First-principles data

* Sr5Pu3O12 [P-62m]: r2SCAN volume 16 Å³ per atom
* Ca₂O₂Cl₃ [C2/m]: r2SCAN volume 22 Å³ per atom
* Ti₁₂CoAl₃ intermetallic [P4/mmm]: r2SCAN volume 16 Å³ per atom
* AgAuSb₄ (silver gold antimonide) [P2₁/c]: r²SCAN+rVV10 volume 25 Å³ per atom
* tetragonal GaMnPt₂: r2SCAN volume 15 Å³ per atom
* Ag2CdCl5 [Cmcm]: r²SCAN+rVV10 volume 26 Å³ per atom
* Ca₂FeNpO₆ (calcium iron neptunium oxide) [P-1]: r²SCAN+U volume 13 Å³ per atom
* Ba₃V₂O₁₈P₄ [P-1]: r2SCAN volume 14 Å³ per atom